Calculated properties

Q: What does r²SCAN+U give for FeO<sub>24</sub>P<sub>6</sub>Sb<sub>3</sub> in R3?
A: The E<sub>VBM</sub> − E<sub>VBM</sub>(opposite spin) is 0.13 eV and the conduction band edge splitting ΔE<sub>c</sub> between spin channels is 0.21 eV.

Task: estimate the r2SCAN result for Sr7Sn3N2 in Cmmm.
Answer: theoretical electronic band gap 0.00 eV

Task: estimate the r2SCAN result for IrZr in P2<sub>1</sub>/m.
Answer: worst-axis resistivity scaling figure of merit ρ<sub>0</sub> × λ 19.7 ×10⁻¹⁶ Ω m²

Task: estimate the r2SCAN result for Ti2Nb2Rh in I4/mmm (remark: metallic, and in good metals electrons carry most of the heat).
Answer: Pugh's ductility index (B/G) 3.09, longitudinal speed of sound 5.58 km s⁻¹, S-wave velocity V<sub>S</sub> 2.65 km s⁻¹, average speed of sound 2.98 km s⁻¹, Debye temp. 350 K and amorphous limit of the lattice thermal conductivity 0.94 W/(m K)

Task: estimate the r²SCAN+rVV10 result for GaS<sub>3</sub>Sb in Pnma.
Answer: 11 component of the elastic stiffness tensor in Voigt notation 32.3 GPa, 12 component of the elastic stiffness tensor in Voigt notation 20.0 GPa, 13 component of the elastic stiffness tensor in Voigt notation 7.8 GPa, 22 component of the elastic stiffness tensor in Voigt notation 90.4 GPa, 23 component of the elastic stiffness tensor in Voigt notation 10.5 GPa and 33 component of the elastic stiffness tensor in Voigt notation 46.1 GPa

Q: What does r2SCAN give for AlGaNi<sub>4</sub>Zr<sub>2</sub> in P-3m1?
A: The interband part of Im ε(ω) at a photon energy of 3 eV is 15 and the interband part of Im ε(ω) at a photon energy of 5 eV is 10.

Task: estimate the r²SCAN+rVV10 result for Y2ZnTe in Cmcm.
Answer: Bader partial charge averaged over Y sites 1.56 e, Bader partial charge averaged over Zn sites -1.62 e and Bader partial charge averaged over Te sites -1.50 e

Task: estimate the r²SCAN+U result for CdMg<sub>2</sub>O<sub>6</sub>Pu in R3.
Answer: principal EFG component V<sub>zz</sub> at the Cd site 4.31 ×10²¹ V/m² and EFG asymmetry parameter η at the Cd site 0.00

Task: estimate the r2SCAN result for Al<sub>4</sub>AuGa<sub>3</sub>Sr<sub>2</sub> in P-4m2.
Answer: heat of formation -0.48 eV atom⁻¹

Task: estimate the r²SCAN+rVV10 shifted to the HSE06 gap result for C<sub>5</sub>H<sub>8</sub>O<sub>3</sub>S in P-1.
Answer: refractive index extrapolated to infinite wavelength 1.63, high-frequency dielectric constant 2.65, real refractive index (589 nm) 1.64, long-wavelength Δn 0.104, 589 nm birefringence 0.111 and Abbe value 60

Q: What does r2SCAN give for Fr<sub>2</sub>O<sub>4</sub>Pu in I4/mmm?
A: The VB1–VB2 splitting in the spin channel of the VBM is 0.81 eV.

Task: estimate the r2SCAN result for Cu<sub>2</sub>Hf<sub>3</sub>Pt in P-3m1.
Answer: interband part of Im ε(ω) at a photon energy of 3 eV 6.8 and interband part of Im ε(ω) at a photon energy of 5 eV 10